Task: estimate the PBEsol result for a free-standing 2D crystal of Bi2Te2Se.
Answer: softest optical mode frequency at q = 0 (negative if unstable) 38.08 cm⁻¹

Task: estimate the EAM (force field) result for orthorhombic WMo2 [Fmmm, orthorhombic] (-1.5% biaxial strain in the (001) plane).
Answer: softest optical mode frequency at q = 0 (negative if unstable) 119.9 cm⁻¹

Q: What does r2SCAN give for tetragonal KNaGa2Te4 [I422, tetragonal]?
A: The softest optical mode frequency at q = 0 (negative if unstable) is 34.92 cm⁻¹.

Task: estimate the MACE-MPA-0 (machine-learned potential) result for tetragonal YScP2 [P4/mmm, tetragonal].
Answer: softest optical mode frequency at q = 0 (negative if unstable) 113.5 cm⁻¹

Q: What does PBE give for In2SbP [P-4m2]?
A: The softest optical mode frequency at q = 0 (negative if unstable) is 48.90 cm⁻¹.

Q: What does EAM (force field) give for orthorhombic WRe [Cmmm, orthorhombic]?
A: The softest optical mode frequency at q = 0 (negative if unstable) is 112.9 cm⁻¹.

Q: What does PBEsol give for rhombohedral GeSi3 [R3m, rhombohedral] (+3% biaxial strain in the (0001) plane, other dimensions held)?
A: The softest optical mode frequency at q = 0 (negative if unstable) is 92.90 cm⁻¹.

Q: What does EAM (force field) give for Fe4Co3Pd [Im-3m]?
A: The softest optical mode frequency at q = 0 (negative if unstable) is 80.10 cm⁻¹.

Task: estimate the PBEsol result for rhombohedral GaBNAs [R3m, rhombohedral].
Answer: softest optical mode frequency at q = 0 (negative if unstable) 124.6 cm⁻¹

Q: What does PBEsol give for hexagonal AgZnN [P6_3/mmc, hexagonal]?
A: The softest optical mode frequency at q = 0 (negative if unstable) is 15.78 cm⁻¹.

Q: What does PBEsol give for rhombohedral B6Sb [R-3m, rhombohedral]?
A: The softest optical mode frequency at q = 0 (negative if unstable) is 157.6 cm⁻¹, the mean high-frequency relative permittivity is 8.554, the orientationally averaged refractive index in the long-wavelength limit is 2.925 and the double refraction (n_e − n_o) is 0.102.

Task: estimate the MACE-MPA-0 (machine-learned potential) result for tetragonal ZrMoN2 [P4/mmm, tetragonal].
Answer: softest optical mode frequency at q = 0 (negative if unstable) -114.5 cm⁻¹